With HSE06, we obtain for Mg on Hf's site near the interface of monoclinic HfO2(001) on amorphous SiO2 (1.2 Å into the monoclinic HfO2 from interface 2, at a site bonded to 7 O) (remark: one site in one model; involves a charge at which the stack's own anions bond to each other; this method missed its lab check; includes rebonding) an optical level for charge 0 to -1, above the valence-band maximum of monoclinic HfO₂ of 5.98 eV, a relaxation energy after the vertical transition from charge 0 to -1 of 4.25 eV and a mass-weighted distortion ΔQ (0/-1) of 13.4 amu^½ Å.